{"compound": "SrZnAg", "space_group": "No. 187", "method": "PBEsol", "enthalpy of formation [eV per atom]": -0.2}
{"compound": "PdAu2Zn", "space_group": "P4mm", "method": "r²SCAN", "enthalpy of formation [eV per atom]": -0.3}
{"compound": "TiSnTe4", "space_group": "No. 82", "method": "LDA", "remark": "doubtful: it includes the strain energy of another functional's geometry", "enthalpy of formation [eV per atom]": -0.1}
{"compound": "ZrV2C", "space_group": "No. 194", "method": "LDA", "remark": "doubtful: it includes the strain energy of another functional's geometry", "enthalpy of formation [eV per atom]": -0.2}